Task: estimate the r²SCAN result for Mg substituting for Si in Bi4Si3O12 (I-43d) (1 in 6).
Answer: substitution energy 6.2 eV